Calculated properties

r²SCAN+rVV10 run on La2Pd7Au3 (space group R3m) finished: atomic volume = 18.3 Å3/atom
r²SCAN+rVV10 run on CsGdBeTe3 (space group Cmcm) finished: atomic volume = 35.0 Å3/atom